Simulation summary

Within PBEsol, a (110) slab of orthorhombic aluminum vanadium oxide (AlVO$_{4}$) (Cmcm) (9.1 Å film) is found to have an ionization potential of 7.8 eV. Within r2SCAN+rVV10, the hexagonal Br$_{2}$HK(11-20) surface (P6$_{3}$/mmc) (5.1 Å film) is found to have an ionization potential of 7.0 eV. The (100) surface of BeZnGe2As4 (I-4) (8.3 Å film) was studied in r2SCAN, where its ionization potential equals 5.2 eV. Within MVS, the hexagonal BMg$_{3}$N$_{3}$(0001) surface (P6$_{3}$/m) (4.5 Å film) is found to have an ionization potential of 5.1 eV. A 2D form of GeP was studied in rev-vdW-DF2, where its ionization potential equals 6.1 eV. A sheet of As2S2Se (P21/c) (2 layers) was studied in HISS, where its ionization potential equals 6.5 eV. A (110) film of SrCaMgP2 (about 8 Å thick (on the ordered crystal's own axes), with Cd for the outermost Ca) was studied in HSE06, where its ionization potential equals 4.2 eV. Within HSE06, a (010) slab of monoclinic strontium bismuth fluoride (SrBiF$_{5}$) (C2/c) (8.0 Å film) is found to have an ionization potential of 7.0 eV. Within LDA, a (100) slab of orthorhombic yttrium tungsten nitride (YWN$_{3}$) (Ama2) (3.7 Å film) is found to have an ionization potential of 4.4 eV. Within HSEsol, an I-for-Br substitution in a sheet of C$_{3}$NH$_{5}$Br (1 in 4) (remark: doubtful) is found to have an ionization potential of 7.2 eV. Within HSE06, the tetragonal Cs$_{2}$GeI$_{4}$(100) surface (I4/mmm) (14.5 Å film) is found to have an ionization potential of 5.1 eV. The (110) surface of Cd2ZnSe3 (Cmc21) (12.3 Å film) was studied in r2SCAN, where its ionization potential equals 6.0 eV.